LDA predicts that SrMgPd$_{2}$ in No. 166 (remark: doubtful: it includes the strain energy of another functional's geometry) has a heat of formation of -0.58 eV atom⁻¹.